DFT results

Crystal  Space group  Functional  Result
LaSnOS₂  P4/nmm  r2SCAN meta-GGA  mean Bader basin volume V_Bader of La 19.2 Å³; mean Bader basin volume V_Bader of Sn 19.5 Å³; mean Bader basin volume V_Bader of O 12.6 Å³; mean Bader basin volume V_Bader of S 28.3 Å³
Rb₃Mn₂GeBr₉  P3̄m1  r²SCAN+U+rVV10 shifted to the HSE06 gap  n∞ 1.99; optical permittivity ε_opt 3.96; refractive index n (λ = 589 nm) 2.08; long-wavelength Δn 0.004; Δn at 589 nm 0.010; Abbe number Vd 14
Ba₆Sc₂Al₄O₁₅ (barium scandium aluminum oxide)  P2/c  r2SCAN meta-GGA  a-axis electron effective mass 0.50 m₀; electron effective mass along the b axis 0.88 m₀; electron mass parallel to the c-axis 1.5 m₀
Y4SnCBi  Cmcm  r2SCAN meta-GGA  450 nm reflectance 39 %; 550 nm reflectance 41 %; 633 nm reflectance 39 %; 650 nm reflectance 39 %